Calculated properties

CdPbSe2 (space group R-3m) was studied in DFT (LDA) (remark: doubtful: the gap is so narrow that the bands may be inverted), where its electron effective mass equals 0.19 m0.
SrPbTi2O6 (space group P4mm) was studied in PBE+U (remark: doubtful), where its electron effective mass equals 0.73 m0.
SnPt2S6 (space group P-31m) (-1% biaxial strain in the (0001) plane) was studied in rev-vdW-DF2 (remark: doubtful), where its electron effective mass equals 0.85 m0.
Within DFT-PBE, InGaAlP3 (space group Imm2) (remark: doubtful) is found to have an electron effective mass of 0.17 m0.
In2GaAlO6 (space group P-6m2) (on the lattice of Sc2GaAlO6) was studied in DFT-PBEsol, where its electron effective mass equals 0.25 m0.
Mg2ZrTiO6 (space group P4/mmm) was studied in DFT-PBE, where its electron effective mass equals 0.27 m0.
MgZrO3 (magnesium zirconate) (space group I4/mcm) was studied in DFT-PBEsol, where its electron effective mass equals 0.32 m0.
Within GFN1-xTB (tight binding), Mo4S3Se4Te (space group Cm) is found to have an electron effective mass of 0.79 m0.